crystal & symmetry & case & theory & result \\
\hline
triclinic P$_{2}$H$_{4}$Cl$_{2}$ & P-1 & - & r²SCAN+D4 & E$_{form}$ -0.3 eV/atom \\
orthorhombic CsCuF$_{3}$ & Pbcn & compare: structure & RPBE & RPBE equilibrium volume 22.87 Å^3/atom; ΔE$_{f}$ (RPBE) -2.001 eV/atom; largest atomic magnetic moment calculated with the RPBE functional 0.69 μB \\
monoclinic Tl$_{2}$HgTe$_{2}$ & P2$_{1}$/c & - & r²SCAN+rVV10 & shear modulus G 5 GPa; Young's modulus 15 GPa \\
triclinic Pb$_{3}$TiO$_{5}$ & P1 & - & DD-r²SCANH with spin-orbit coupling & DD-r²SCANH direct–fundamental gap difference E$_{g}$,dir − E$_{g}$ 0.06 eV \\